{"formula": "cubic Ta", "sg": "Im3̄m, No. 229", "case": "vacancy-mediated jump of one W solute atom into an adjacent vacant Ta site, jump distance 2.86 Å, fractional displacement (0.5, 0.5, 0.5)", "xc": "r2SCAN", "remark": "not checked against measurements", "migration energy E_m [eV]": 1.09}